Simulation summary

## Au₃Ba₄ [C2/m, monoclinic]
r2SCAN results
L*: 85
CIE a*: -10
CIELAB b*: 16
colour coordinate C* (CIELAB): 19

## Sc4RhCu2Ag [R-3m]
r2SCAN results
L*: 69
CIE a*: 9
CIELAB b*: 10
colour coordinate C* (CIELAB): 14

## AlMn₃C [Pm3̄m, cubic]
r2SCAN results
L*: 75
CIE a*: 1
CIELAB b*: 4
colour coordinate C* (CIELAB): 4

## GaRuNi₂Sc₄ [R3̄m, rhombohedral]
r2SCAN results
L*: 70
CIE a*: -3
CIELAB b*: -2
colour coordinate C* (CIELAB): 4